- tetragonal lanthanum oxide chloride (space group P4/nmm): r²SCAN electron mass (in the ab plane) 0.71 m_e, electron mass (along c) 1.2 m_e
- Ba2PdAs2 (space group C2/m): r2SCAN+rVV10 resistivity times mean free path along worst axis 153 ×10⁻¹⁶ Ω m²
- NaZn2InCl6 (space group C2/c): r2SCAN+rVV10 band centre from the valence band top (filled shells, Cl 3p) -2.95 eV
- Ni5Rh6Zn (space group Immm): r²SCAN volume 12.6 Å³ per atom
- wolframite-type gallium orthotantalate: r2SCAN shifted to the HSE06 gap onset of direct absorption at 1 per μm 5.42 eV, computed onset above band gap 0.25 eV, onset of direct absorption at 10 per μm 5.78 eV, direct absorption at 589 nm 0.00 per μm, efficiency of an ideal solar cell 0.5 μm thick by direct absorption 0.0 %
- FeNi9Ga2 (space group P4/mmm): r²SCAN absorption of a small sphere in water (400 to 700 nm) 15 μm²/μm³, absorption of a small sphere in water (700 to 1350 nm) 3.1 μm²/μm³
- C4H18B10N2 (space group C2/c): r2SCAN+rVV10 mean Bader basin volume (C) 9.9 Å³, mean Bader basin volume (H) 8.4 Å³, mean Bader basin volume (B) 6.0 Å³, mean Bader basin volume (N) 16.7 Å³
- Cu3Ag (space group P4/nmm): r²SCAN plasma frequency 8.33 eV, rms Fermi velocity 11.1 ×10⁵ m/s, resistivity times mean free path 8.08 ×10⁻¹⁶ Ω m², lowest plasma frequency 8.26 eV, highest plasma frequency 8.46 eV, resistivity times mean free path along best axis 7.90 ×10⁻¹⁶ Ω m²
- BaTmCo4O7 (space group P1): r2SCAN+U mean Bader basin volume (Ba) 24.3 Å³, mean Bader basin volume (Tm) 12.2 Å³, mean Bader basin volume (Co) 10.5 Å³, mean Bader basin volume (O) 13.7 Å³
- Ti10CoSb5 (space group I422): r²SCAN mean Bader basin volume (Ti) 12.7 Å³, mean Bader basin volume (Co) 18.8 Å³, mean Bader basin volume (Sb) 28.0 Å³
- RbAgMnSe2 (space group Cmme): r2SCAN+rVV10 field gradient Vzz (Mn) 3.01 ×10²¹ V/m², field gradient's asymmetry (Mn) 0.13, quadrupole coupling size (Mn) 24.0 MHz, highest NQR line (Mn) 7.17 MHz, field gradient Vzz (Se) 6.46 ×10²¹ V/m², field gradient's asymmetry (Se) 0.92
- Zr4NbAl3 (space group I4/mcm): r²SCAN states at the Fermi level 0.62 per eV per atom